Simulation summary

When Ni3CuV4 in Fmm2 ((001) in-plane biaxial strain of +0.75%) is calculated with GGA-PBEsol, the atomic volume is 11.7 Å^3/atom.
When GaInSb2 in P-4m2 is calculated with OFR2, the atomic volume is 25.2 Å^3/atom.